According to r²SCAN+rVV10, Sc4Al3N7 [R3m, rhombohedral] has an E_f of -1.9 eV/atom.